Computed values

## amorphous indium gallium oxide with an atomic In:Ga ratio of 3:1, In atom (neighbours O at 2.12, 2.15, 2.18, 2.26 and 2.34 Å; H at 1.90 Å; nearest metal In at 3.22 Å; 1.9 Å from the defect) at two interstitial H from a split H2 (charge 0; as one H on metal and a hydroxyl; the metals nearest to either H are In at 1.9 Å, In at 2.4 Å, Ga at 2.4 Å, In at 2.5 Å and In at 2.9 Å)
DFT-r2SCAN results
remark: not checked against measurements; a learned potential made the glass; with the core hole its sign may differ
initial-state In 1s binding-energy shift (relative to its element's mean in the defect-free film): 0.08 eV
initial-state In 1s binding-energy shift (relative to the same atom without the defect): -0.08 eV

## In2O3 in the amorphous phase, In atom (bonded to 5 O; 3.62 Å from the defect) at interstitial H (charge +1; as a hydroxyl; nearest metals In at 2.5 Å, In at 2.6 Å, In at 2.6 Å, In at 3.0 Å and In at 3.4 Å)
DFT-r2SCAN results
remark: not checked against measurements; a learned potential made the glass; without the cell's charged background, about 0.2 eV higher per unit of positive charge; with the core hole its sign may differ
initial-state In 1s binding-energy shift (relative to its element's mean in the defect-free film): -0.15 eV
initial-state In 1s binding-energy shift (relative to the same atom without the defect): 0.07 eV

## amorphous indium gallium oxide with an atomic In:Ga ratio of 1:2, In atom (bonded to 5 O; 3.05 Å from the defect) at interstitial H (charge +1; as a hydroxyl; nearest metals Ga at 2.3 Å, Ga at 2.4 Å, In at 2.5 Å, Ga at 3.0 Å and In at 3.0 Å)
DFT-r2SCAN results
remark: not checked against measurements; a learned potential made the glass; without the cell's charged background, about 0.2 eV higher per unit of positive charge; with the core hole its sign may differ
initial-state In 1s binding-energy shift (relative to its element's mean in the defect-free film): -0.14 eV
initial-state In 1s binding-energy shift (relative to the same atom without the defect): 0.13 eV

## amorphous In-Ga-Zn oxide (In:Ga:Zn = 3:2:1), In atom (bonded to 5 O; to 6 O without the defect; 2.36 Å from the defect) at an O vacancy (charge +2; the missing O was bonded to 4 In; nearest metals In at 2.4 Å, In at 2.4 Å, In at 2.6 Å, In at 2.7 Å and Ga at 3.3 Å)
DFT-r2SCAN results
remark: not checked against measurements; a learned potential made the glass; includes a lasting rearrangement of the glass; without the cell's charged background, about 0.2 eV higher per unit of positive charge; with the core hole its sign may differ
initial-state In 1s binding-energy shift (relative to its element's mean in the defect-free film): 0.10 eV
initial-state In 1s binding-energy shift (relative to the same atom without the defect): 0.17 eV

## amorphous In-Ga-Zn-O (In:Ga:Zn = 3:1:1), In atom (bonded to 5 O and 1 H; to 5 O without the defect; 2.44 Å from the defect) at an O vacancy with one H 2.7 Å away (charge -1; as H on metal; the missing O was bonded to 4 In; the metals nearest to the vacant site are In at 1.9 Å, In at 2.3 Å, In at 2.6 Å, In at 2.7 Å and In at 2.8 Å)
DFT-r2SCAN results
remark: not checked against measurements; a learned potential made the glass; it may ionize in a larger cell; metals trap two of the electrons, and in HSE06 such forms are almost never as stable as charge +1; without the cell's charged background, about 0.2 eV higher per unit of positive charge; with the core hole its sign may differ
initial-state In 1s binding-energy shift (relative to its element's mean in the defect-free film): 0.11 eV
initial-state In 1s binding-energy shift (relative to the same atom without the defect): -0.04 eV

## amorphous In-Ga-Zn-O (In:Ga:Zn = 4:1:1), In atom (bonded to 5 O; to 6 O without the defect; 2.57 Å from the defect) at an O vacancy holding two H (charge +2; as one H on metal and a hydroxyl; the missing O was bonded to 4 In; nearest metals In at 2.1 Å, In at 2.3 Å, In at 2.5 Å, In at 2.6 Å and Ga at 3.3 Å)
DFT-r2SCAN results
remark: not checked against measurements; a learned potential made the glass; without the cell's charged background, about 0.2 eV higher per unit of positive charge; with the core hole its sign may differ
initial-state In 1s binding-energy shift (relative to its element's mean in the defect-free film): 0.29 eV
initial-state In 1s binding-energy shift (relative to the same atom without the defect): 0.52 eV

## amorphous indium gallium oxide with an atomic In:Ga ratio of 2:1, In atom (bonded to 5 O; to 6 O without the defect; 2.24 Å from the defect) at an O vacancy (charge +2; the missing O was bonded to 2 In and 1 Ga; nearest metals In at 2.2 Å, In at 2.2 Å, Ga at 2.9 Å, In at 3.1 Å and Ga at 3.2 Å)
DFT-r2SCAN results
remark: not checked against measurements; a learned potential made the glass; without the cell's charged background, about 0.2 eV higher per unit of positive charge; with the core hole its sign may differ
initial-state In 1s binding-energy shift (relative to its element's mean in the defect-free film): -0.04 eV
initial-state In 1s binding-energy shift (relative to the same atom without the defect): 0.53 eV

## amorphous indium zinc oxide with an atomic In:Zn ratio of 5:1, In atom (bonded to 5 O and 1 H; to 6 O without the defect; 2.29 Å from the defect) at an O vacancy holding two H (charge +2; as one H on metal and a hydroxyl; the missing O was bonded to 3 In; nearest metals In at 2.0 Å, In at 2.3 Å, In at 2.7 Å, Zn at 2.8 Å and In at 3.5 Å)
DFT-r2SCAN results
remark: not checked against measurements; a learned potential made the glass; without the cell's charged background, about 0.2 eV higher per unit of positive charge; with the core hole its sign may differ
initial-state In 1s binding-energy shift (relative to its element's mean in the defect-free film): 0.34 eV
initial-state In 1s binding-energy shift (relative to the same atom without the defect): 0.89 eV

## amorphous indium zinc oxide with an atomic In:Zn ratio of 2:1, In atom (neighbours O at 2.06, 2.12, 2.16, 2.29 and 2.38 Å; H at 1.87 Å; nearest metal In at 3.23 Å; 1.87 Å from the defect) at an O vacancy holding one H (charge +1; as H on metal; the missing O was bonded to 4 In; nearest metals In at 1.9 Å, In at 2.1 Å, In at 2.4 Å, In at 2.6 Å and In at 3.3 Å)
DFT-r2SCAN results
remark: not checked against measurements; a learned potential made the glass; without the cell's charged background, about 0.2 eV higher per unit of positive charge; with the core hole its sign may differ
initial-state In 1s binding-energy shift (relative to its element's mean in the defect-free film): -0.24 eV
initial-state In 1s binding-energy shift (relative to the same atom without the defect): 0.42 eV

## amorphous indium zinc oxide with an atomic In:Zn ratio of 1:2, In atom (bonded to 5 O; 3.93 Å from the defect) at interstitial H (charge -1; as H on metal; nearest metals Zn at 1.7 Å, Zn at 1.8 Å, In at 2.9 Å, Zn at 3.0 Å and Zn at 3.2 Å)
DFT-r2SCAN results
remark: not checked against measurements; a learned potential made the glass; usually not the lowest form at this charge; without the cell's charged background, about 0.2 eV higher per unit of positive charge; with the core hole its sign may differ
initial-state In 1s binding-energy shift (relative to its element's mean in the defect-free film): 0.01 eV
initial-state In 1s binding-energy shift (relative to the same atom without the defect): -0.23 eV

## amorphous InGaZnO4 quenched at 270 K/ps, In atom (bonded to 5 O; 3.35 Å from the defect) (the lower in shift of 2 such) at an O vacancy with one H 4.6 Å away (charge +1; as H on metal; the missing O was bonded to 1 In and 3 Zn; the metals nearest to the vacant site are Zn at 1.9 Å, Zn at 2.3 Å, In at 2.6 Å, Zn at 2.9 Å and Ga at 3.2 Å)
DFT-r2SCAN results
remark: not checked against measurements; a learned potential made the glass; includes a lasting rearrangement of the glass; without the cell's charged background, about 0.2 eV higher per unit of positive charge; with the core hole its sign may differ
initial-state In 1s binding-energy shift (relative to its element's mean in the defect-free film): -0.27 eV
initial-state In 1s binding-energy shift (relative to the same atom without the defect): -0.16 eV

## amorphous In-Ga-Zn oxide (In:Ga:Zn = 2:1:2), In atom (with a share of the trapped electrons; neighbours O at 2.16, 2.27, 2.27 and 2.36 Å; nearest metal In at 3.04 Å; 1.6 Å from the defect) at an O vacancy with one H 2.3 Å away (charge -1; as H on metal; the missing O was bonded to 2 In and 1 Zn; the metals nearest to the vacant site are In at 1.6 Å, In at 1.8 Å, Zn at 2.3 Å, Zn at 2.8 Å and Zn at 3.3 Å)
DFT-r2SCAN results
remark: not checked against measurements; a learned potential made the glass; metals trap two of the electrons, and in HSE06 such forms are almost never as stable as charge +1; without the cell's charged background, about 0.2 eV higher per unit of positive charge; with the core hole its sign may differ
initial-state In 1s binding-energy shift (relative to its element's mean in the defect-free film): 0.52 eV
initial-state In 1s binding-energy shift (relative to the same atom without the defect): 0.21 eV

## amorphous indium gallium oxide with an atomic In:Ga ratio of 1:1, In atom (bonded to 5 O; to 6 O without the defect; 2.51 Å from the defect) at an O vacancy (charge +2; the missing O was bonded to 2 In and 2 Ga; nearest metals Ga at 2.0 Å, Ga at 2.1 Å, In at 2.4 Å, In at 2.5 Å and Ga at 3.2 Å)
DFT-r2SCAN results
remark: not checked against measurements; a learned potential made the glass; without the cell's charged background, about 0.2 eV higher per unit of positive charge; with the core hole its sign may differ
initial-state In 1s binding-energy shift (relative to its element's mean in the defect-free film): -0.12 eV
initial-state In 1s binding-energy shift (relative to the same atom without the defect): 0.26 eV

## amorphous In-Ga-Zn-O (In:Ga:Zn = 2:1:3), In atom (bonded to 5 O; 3.81 Å from the defect) at interstitial H (charge -1; as H on metal; nearest metals Zn at 1.6 Å, In at 1.9 Å, In at 3.1 Å, In at 3.3 Å and Zn at 3.5 Å)
DFT-r2SCAN results
remark: not checked against measurements; a learned potential made the glass; usually not the lowest form at this charge; without the cell's charged background, about 0.2 eV higher per unit of positive charge; with the core hole its sign may differ
initial-state In 1s binding-energy shift (relative to its element's mean in the defect-free film): -0.02 eV
initial-state In 1s binding-energy shift (relative to the same atom without the defect): -0.26 eV

## amorphous In-Ga-Zn-O (In:Ga:Zn = 10:1:1), In atom (bonded to 6 O; 3.30 Å from the defect) at interstitial H (charge -1; as H on metal; nearest metals Zn at 1.8 Å, In at 1.9 Å, In at 2.9 Å, In at 3.3 Å and In at 3.4 Å)
DFT-r2SCAN results
remark: not checked against measurements; a learned potential made the glass; the structure isn't a minimum in HSE06; usually not the lowest form at this charge; without the cell's charged background, about 0.2 eV higher per unit of positive charge; with the core hole its sign may differ
initial-state In 1s binding-energy shift (relative to its element's mean in the defect-free film): 0.05 eV
initial-state In 1s binding-energy shift (relative to the same atom without the defect): 0.03 eV

## amorphous In-Ga-Zn oxide (In:Ga:Zn = 1:3:6), In atom (bonded to 5 O; 3.47 Å from the defect) at interstitial H (charge +1; as a hydroxyl; nearest metals Zn at 2.3 Å, Ga at 2.5 Å, Ga at 2.6 Å, Zn at 2.7 Å and Ga at 3.1 Å)
DFT-r2SCAN results
remark: not checked against measurements; a learned potential made the glass; without the cell's charged background, about 0.2 eV higher per unit of positive charge; with the core hole its sign may differ
initial-state In 1s binding-energy shift (relative to its element's mean in the defect-free film): 0.54 eV
initial-state In 1s binding-energy shift (relative to the same atom without the defect): 0.09 eV

## amorphous indium zinc oxide with an atomic In:Zn ratio of 1:1, In atom (bonded to 6 O; 3.86 Å from the defect) at an O vacancy (charge 0; the missing O was bonded to 3 In and 1 Zn; nearest metals Zn at 1.6 Å, In at 2.0 Å, In at 2.0 Å, In at 2.9 Å and In at 3.1 Å)
DFT-r2SCAN results
remark: not checked against measurements; a learned potential made the glass; with the core hole its sign may differ
initial-state In 1s binding-energy shift (relative to its element's mean in the defect-free film): 0.10 eV
initial-state In 1s binding-energy shift (relative to the same atom without the defect): -0.04 eV

## amorphous In-Ga-Zn-O (In:Ga:Zn = 2:3:1), In atom (bonded to 6 O; 3.62 Å from the defect) at interstitial H (charge -1; as a hydroxyl; nearest metals Zn at 2.4 Å, Ga at 2.6 Å, In at 2.7 Å, In at 2.8 Å and Ga at 3.0 Å)
DFT-r2SCAN results
remark: not checked against measurements; a learned potential made the glass; it may ionize in a larger cell; metals trap two of the electrons, and in HSE06 such forms are almost never as stable as charge +1; without the cell's charged background, about 0.2 eV higher per unit of positive charge; with the core hole its sign may differ
initial-state In 1s binding-energy shift (relative to its element's mean in the defect-free film): -0.38 eV
initial-state In 1s binding-energy shift (relative to the same atom without the defect): -0.15 eV

## amorphous In-Ga-Zn oxide (In:Ga:Zn = 3:1:2), In atom (bonded to 6 O; 3.87 Å from the defect) at an O vacancy holding one H (charge -1; as H on metal; the missing O was bonded to 1 In and 2 Zn; nearest metals Zn at 1.8 Å, In at 1.9 Å, Zn at 1.9 Å, In at 3.1 Å and Ga at 3.5 Å)
DFT-r2SCAN results
remark: not checked against measurements; a learned potential made the glass; it may ionize in a larger cell; metals trap two of the electrons, and in HSE06 such forms are almost never as stable as charge +1; without the cell's charged background, about 0.2 eV higher per unit of positive charge; with the core hole its sign may differ
initial-state In 1s binding-energy shift (relative to its element's mean in the defect-free film): 0.17 eV
initial-state In 1s binding-energy shift (relative to the same atom without the defect): -0.05 eV